Calculated properties

Calculations on a surface Ru atom (bonded to H and 9 Ru, and to C of the adsorbate; level with the adsorbate-free surface's top heavy atom; one of 2 alike) beside intact adsorbed Ta(NMe2)5 on clean Ru(0001) (θ = 0.99 nm⁻²) with RPBE ΔSCF on r²SCAN+rVV10 geometries (remark: its lab check passed, but had no case like this; at best metastable, as a reacted form is lower) yield a Ru 3d5/2 core-level binding energy relative to E_F (calibrated against one experimental peak) of 279.71 eV and a Ru 3d5/2 relative binding energy (substrate line set to zero) of -0.28 eV.